Computed values

With ωB97X-D3(BJ), we obtain for gaseous AlCl3(OH2)⁺ (doublet, cation of: aquatrichloroaluminium) a ZPE of 0.820 eV, a harmonic frequency of the softest vibrational mode of 75 cm^-1 and a highest vibrational frequency in the harmonic approximation of 3828 cm^-1.
With ωB97X-D3(BJ), we obtain for gaseous RuCpCl(CO)2⁻ (doublet, anion of: dicarbonylchloro(cyclopentadienyl)ruthenium) a ZPE of 2.760 eV.